Simulation summary

With transition-state theory on RPBE with r2SCAN+rVV10's prefactor, we obtain for a single Mg atom adsorbed at an A-type, square-microfaceted step of Au(111) (remark: the same calculation in r2SCAN+rVV10 missed its lab check on barriers; the adatom is metastable, as it's lower once it enters or rearranges the surface) a periphery-diffusion hopping rate per path along the foot of the step at 25 °C of 420000 s⁻¹, a periphery-diffusion hopping rate per path along the foot of the step at 100 °C of 1.1e+07 s⁻¹, a periphery-diffusion hopping rate per path along the foot of the step at 250 °C of 4.9e+08 s⁻¹ and a periphery-diffusion hopping rate per path along the foot of the step at 400 °C of 3.9e+09 s⁻¹. With transition-state theory on r2SCAN+rVV10 with PBEsol's prefactor, we obtain for a single Ag atom adsorbed at an A-type, square-microfaceted step of Hf(0001) (remark: this method missed its lab check on barriers; the slab's magnetism may be an artefact) a periphery-diffusion hopping rate per path along the foot of the step at 25 °C of 1.1e+07 s⁻¹, a periphery-diffusion hopping rate per path along the foot of the step at 100 °C of 1.3e+08 s⁻¹, a periphery-diffusion hopping rate per path along the foot of the step at 250 °C of 2.1e+09 s⁻¹ and a periphery-diffusion hopping rate per path along the foot of the step at 400 °C of 9.7e+09 s⁻¹. With transition-state theory on RPBE with r2SCAN+rVV10's prefactor, we obtain for a single Bi adatom at a B step (with a triangular microfacet) of Ag(111) (remark: the same calculation in r2SCAN+rVV10 missed its lab check on barriers) a periphery-diffusion hopping rate per path along the foot of the step at 25 °C of 3.3e+06 s⁻¹, a periphery-diffusion hopping rate per path along the foot of the step at 100 °C of 4.3e+07 s⁻¹, a periphery-diffusion hopping rate per path along the foot of the step at 250 °C of 7.9e+08 s⁻¹ and a periphery-diffusion hopping rate per path along the foot of the step at 400 °C of 4e+09 s⁻¹. With transition-state theory on RPBE, we obtain for a single Fe adatom at a close-packed step of Ni(100) (remark: the same calculation in r2SCAN+rVV10 missed its lab check on barriers) a periphery-diffusion hopping rate per path along the foot of the step at 25 °C of 480000 s⁻¹, a periphery-diffusion hopping rate per path along the foot of the step at 100 °C of 1.2e+07 s⁻¹, a periphery-diffusion hopping rate per path along the foot of the step at 250 °C of 4.7e+08 s⁻¹ and a periphery-diffusion hopping rate per path along the foot of the step at 400 °C of 3.5e+09 s⁻¹.